Within DFT (r2SCAN), a (11-20) slab of MoRu7 (space group No. 187) (4.1 Å thick film) is found to have a surface formation energy of 3.1 J/m2.

Within HISS, a (100) slab of ordered ZnS0.8Te0.2 (space group No. 82) (17.4 Å thick film) (remark: doubtful: it includes the strain energy of another functional's geometry) is found to have a surface formation energy of 1.0 J/m2.

A (010) slab of F3In2 (space group No. 12) (6.5 Å thick film) was studied in PET-MAD-S 1.6 (machine-learned potential), where its surface formation energy equals 0.3 J/m2.

A (100) slab of AlCsTe2 (space group No. 140) (9.0 Å thick film) was studied in DFT-PBEsol, where its surface formation energy equals 0.2 J/m2.